Computed values

[PBE0-D3(BJ)//ωB97X-D3(BJ)] gaseous InCl2, name: indium dichloride (remark: not checked against measurements): vertical ionization energy = 9.13 eV, ionization energy (adiabatic) = 8.14 eV, vertical electron affinity = 2.63 eV, adiabatic electron affinity (EA_a) = 3.21 eV, VDE of the anion = 3.61 eV
[PBE0-D3(BJ)//ωB97X-D3(BJ)] gaseous TiHCl3, name: trichlorohydridotitanium (remark: not checked against measurements): vertical ionization energy = 11.58 eV, adiabatic ionisation energy to the rearranged cation = 8.97 eV, vertical electron affinity = 2.00 eV, adiabatic electron affinity (EA_a) = 2.51 eV, VDE of the anion = 2.94 eV
[r²SCAN-D4//ωB97X-D3(BJ)] gaseous VCl3(NMe2), name: trichloro(dimethylamido)vanadium (remark: not checked against measurements): vertical ionization energy = 8.04 eV, vertical electron affinity = 1.93 eV, adiabatic electron affinity (EA_a) = 2.47 eV, VDE of the anion = 2.80 eV
[PBE0-D3(BJ)//ωB97X-D3(BJ)] gaseous HfI(NMe2)3, name: tris(dimethylamido)iodohafnium (remark: not checked against measurements): vertical ionization energy = 7.74 eV, ionization energy (adiabatic) = 7.32 eV
[B2GP-PLYP-D3(BJ)//ωB97X-D3(BJ)] gaseous AlBr3(thf), name: tribromo(tetrahydrofuran)aluminium (remark: not checked against measurements): vertical ionization energy = 9.72 eV, ionization energy (adiabatic) = 9.13 eV, adiabatic EA with the anion optimized to a complex of weakly interacting fragments = 0.16 eV, negative-ion vertical detachment energy (ion made up of loosely held fragments) = 2.83 eV
[CCSD(T)//ωB97X-D3(BJ)] gaseous BH2(CO), name: carbonyldihydridoboron (remark: not checked against measurements): vertical ionization energy = 8.76 eV, ionization energy (adiabatic) = 8.45 eV, vertical electron affinity = 1.02 eV, adiabatic electron affinity (EA_a) = 1.19 eV, VDE of the anion = 1.28 eV
[PBE0-D3(BJ)//ωB97X-D3(BJ)] gaseous PtO3, name: platinum trioxide (remark: not checked against measurements; the double hybrid and the other functionals disagree): vertical ionization energy = 11.01 eV
[B2GP-PLYP-D3(BJ)//ωB97X-D3(BJ)] gaseous SiMe3, name: trimethylsilyl radical (remark: not checked against measurements): vertical ionization energy = 7.23 eV, ionization energy (adiabatic) = 6.16 eV, vertical electron affinity = 0.21 eV, VDE of the anion = 1.32 eV
[CCSD(T)//ωB97X-D3(BJ)] gaseous AlH(NCO), name: hydrido(isocyanato)aluminium (remark: not checked against measurements): vertical ionization energy = 8.14 eV, ionization energy (adiabatic) = 7.28 eV, vertical electron affinity = 1.27 eV, adiabatic electron affinity (EA_a) = 1.70 eV, VDE of the anion = 2.07 eV
[PBE0-D3(BJ)//ωB97X-D3(BJ)] gaseous AlMe(acac), name: (acetylacetonato)(methyl)aluminium (remark: not checked against measurements): vertical ionization energy = 6.13 eV, ionization energy (adiabatic) = 4.95 eV, vertical electron affinity = 0.44 eV
[CCSD(T)//ωB97X-D3(BJ)] gaseous CCl3I, name: trichloroiodomethane: vertical ionization energy = 9.88 eV
[r²SCAN-D4//ωB97X-D3(BJ)] gaseous ZrCp(OH)3, name: (cyclopentadienyl)trihydroxozirconium (remark: not checked against measurements): vertical ionization energy = 8.75 eV, ionization energy (adiabatic) = 8.04 eV